Computed values

Within r²SCAN, SrCaY₂In₄ (R-3m, #166) is found to have an average Sr Bader charge of 1.24 e, an average Ca Bader charge of 1.31 e, an average Y Bader charge of 1.45 e and an average In Bader charge of -1.36 e.